compound	symmetry	theory	result	experiment
sodium technetium fluoride (NaTcF5)	C2/c	a test of r2SCAN's magnetic order (no splitting calculated)	mean AM spin splitting at the HSE06 level 0.000 eV	-
CoPd2Te2	Ibam	PBEsol+DMFT at 600 K with a fixed double counting, paramagnetic	gap in the paramagnetic DMFT spectral function 0.0 eV; DFT+DMFT mass enhancement factor 1.2; DMFT-calculated electronic heat capacity coefficient per f.u. 6.1 mJ/(mol K²); maximum instantaneous local moment along a single axis (DMFT) 1.42 μ_B; DMFT long-time local moment along one axis in the paramagnetic state, maximum over sites 0.2 μ_B	-
B2 O6 Zn1 Zr1	P-31c	DFT-PBE	atomic volume 10.3 Å3/atom	-
Au7 I1 P10	P-31m	DFT (r2SCAN)	volumetric mass density 8.03 g/cm^3; E_compound − E_competing phases -33 meV atom⁻¹; cohesion energy 3.47 eV atom⁻¹	-
lanthanum yttrium gold silicide (LaYAu2Si2)	P-6m2	DFT (r2SCAN)	G-modulus 50 GPa; E-modulus 128 GPa	-
Cu2MnVS4	Pm	DFT (r2SCAN)	largest atomic magnetic moment 3.72 μ_B; μ0M 0.00 T; absolute value of the spin polarization at EF 0.0 %; E(lowest non-FM order) − E(FM) -28 meV per magnetic atom	-
SbBr2F	I-4	PBE+D3	volumetric mass density 3.79 g/cm^3	-
thorium silicide (Th3Si2)	P4/mbm	isotropic Eliashberg theory in PBEsol	superconducting transition temperature from isotropic Eliashberg theory 0.4 K	-
MnTi3O6	P1	r2SCAN+U	largest atomic magnetic moment 4.09 μ_B; μ0M 0.32 T; E(lowest non-FM order) − E(FM) -32 meV per magnetic atom	-
Ti2ZnN	P63/mmc	DFT-PBE	bulk modulus K 140 GPa	-
CoPSe	P213	r2SCAN+rVV10	volumetric mass density 6.51 g/cm^3; E_compound − E_competing phases 33 meV atom⁻¹; cohesion energy 4.22 eV atom⁻¹	CoPSe (pyrite-type derivative, Pa-3): density = 6.29 g/cm³ (298 K, high-pressure modification, X-ray density)
ordered Ba0.5Ca0.5SO4	P-3m1	DFT (r2SCAN)	atomic volume 15.9 Å3/atom	-